First-principles data

## Si(001)/SiO$_{2}$/Hf$_{0.5}$Zr$_{0.5}$O$_{2}$ stack, Hf atom (bonded to 7 O at 2.03 to 2.39 Å; 5.1 Å into the amorphous Hf0.5Zr0.5O2 from the SiO2/Hf0.5Zr0.5O2 interface nearest the channel's lower face) in a stack
HSE06 ΔSCF results
remark: atoms' shifts narrowly missed their lab check; one small model of the interface; a final state kept from drawing electrons into an empty level; the frozen core made Hf's shifts 21% too large in test molecules
Hf 4f core-electron binding energy shift (ΔCEBE), with the a-Hf$_{0.5}$Zr$_{0.5}$O$_{2}$ interior average set to zero: 0.09 eV

## a 2-atom Rh cluster on monolayer 1T-PtSe2, unreacted with the surface
r²SCAN+rVV10 results
remark: this method missed its lab check; rests on an intact structure that is metastable against reacting with the surface
energy of the heaped or upright form less the flat-lying form: 1.39 eV